Computed values

MACE-MPA-0 (machine-learned potential) gives the Sc-Pt-Li compound Sc5Pt4Li (P4/mmm, #123) (remark: without LO-TO splitting) a highest-frequency Γ mode without LO–TO splitting of 325 1/cm. DFT (PBEsol) gives CuPt-ordered Ga2PAs (R3m, #160) (under 0.5 GPa) (remark: without LO-TO splitting) a highest-frequency Γ mode without LO–TO splitting of 353 1/cm. SevenNet-l3i5+D3(BJ) (machine-learned potential) gives C10H4F2O2Se (Pnma, #62) (remark: without LO-TO splitting) a highest-frequency Γ mode without LO–TO splitting of 3339 1/cm. MACE-MPA-0 (machine-learned potential) gives the Ni-Co-Ir compound Ni13CoIr2 (P4/mmm, #123) (remark: without LO-TO splitting) a highest-frequency Γ mode without LO–TO splitting of 279 1/cm. optB88-vdW predicts that RbKHgTe (F-43m) (remark: without LO-TO splitting) has a highest-frequency Γ mode without LO–TO splitting of 106 1/cm. MACE-MPA-0 (machine-learned potential) predicts that the La-Fe-Pb compound LaFe2Pb (P63/mmc, #194) (remark: without LO-TO splitting) has a highest-frequency Γ mode without LO–TO splitting of 218 1/cm. PET-OMat-S (machine-learned potential) predicts that the Sc-Ti-Ga compound ScTi4Ga5 (P4/mmm, #123) (remark: without LO-TO splitting) has a highest-frequency Γ mode without LO–TO splitting of 254 1/cm. MACE-MPA-0 (machine-learned potential) gives indium gallium boride (InGaB4) (Immm, #71) (remark: doubtful: it relaxed to a cell whose proportions differ from the given one's by over 8%; without LO-TO splitting) a highest-frequency Γ mode without LO–TO splitting of 688 1/cm. PET-OMat-S (machine-learned potential) predicts that the V-Au compound VAu2 (Immm, #71) (remark: not the ground state; doubtful: it relaxed to a cell whose proportions differ from the given one's by over 8%; without LO-TO splitting) has a highest-frequency Γ mode without LO–TO splitting of 189 1/cm. rVV10 predicts that C4H6O2S2 (P-1) (remark: without LO-TO splitting) has a highest-frequency Γ mode without LO–TO splitting of 3066 1/cm. SevenNet-l3i5 (machine-learned potential) gives the Rb-Cu-Bi compound RbCu4Bi3 (P4/mmm, #123) (remark: without LO-TO splitting) a highest-frequency Γ mode without LO–TO splitting of 139 1/cm. hybrid DFT (HSE06) predicts that the Ta-Ru-Fe-Tl compound TaRuFeTl (F-43m, #216) (remark: without LO-TO splitting) has a highest-frequency Γ mode without LO–TO splitting of 245 1/cm. SevenNet-0 (machine-learned potential) predicts that rhenium germanide (Re8Ge) (I4/mmm, #139) (remark: without LO-TO splitting) has a highest-frequency Γ mode without LO–TO splitting of 162 1/cm. PET-OMat-S (machine-learned potential) predicts that cesium chromium sulfide (CsCrS2) (Immm, #71) (remark: doubtful: it relaxed to a cell whose proportions differ from the given one's by over 8%; without LO-TO splitting) has a highest-frequency Γ mode without LO–TO splitting of 452 1/cm. hybrid DFT (HSE06) gives titanium gallium oxide (Ti6Ga2O) (Fm-3m, #225) (remark: without LO-TO splitting) a highest-frequency Γ mode without LO–TO splitting of 491 1/cm. SevenNet-l3i5 (machine-learned potential) gives SrInGaO4 (Imma) (remark: without LO-TO splitting) a highest-frequency Γ mode without LO–TO splitting of 592 1/cm. SevenNet-l3i5+D3(BJ) (machine-learned potential) predicts that indium gallium phosphide (In6GaP7) (R3, #146) (remark: without LO-TO splitting) has a highest-frequency Γ mode without LO–TO splitting of 334 1/cm. MACE-MPA-0 (machine-learned potential) gives CoPt3GeSi3 (Pm, #6) (remark: without LO-TO splitting) a highest-frequency Γ mode without LO–TO splitting of 403 1/cm. PET-MAD-S 1.6 (machine-learned potential) gives MgPd5Ga2 (I4/mmm) (remark: without LO-TO splitting) a highest-frequency Γ mode without LO–TO splitting of 251 1/cm. PET-OMat-S (machine-learned potential) predicts that the Ir-Pt-Al compound Ir3PtAl4 (R-3m, #166) (remark: without LO-TO splitting) has a highest-frequency Γ mode without LO–TO splitting of 326 1/cm. DFT (PBEsol) gives lithium rhodium oxide (Li4RhO4) (I4/m, #87) (remark: without LO-TO splitting) a highest-frequency Γ mode without LO–TO splitting of 662 1/cm. PET-OMat-S (machine-learned potential) gives TaPt6Ga (P4/mmm) (remark: without LO-TO splitting) a highest-frequency Γ mode without LO–TO splitting of 174 1/cm. DFT (PBEsol) gives ruthenium iridium cobalt silicide (Ru4IrCoSi2) (P-4m2, #115) (remark: without LO-TO splitting) a highest-frequency Γ mode without LO–TO splitting of 338 1/cm. vdW-DF2 predicts that L10 NiFe (P4/mmm, #123) (remark: without LO-TO splitting) has a highest-frequency Γ mode without LO–TO splitting of 292 1/cm.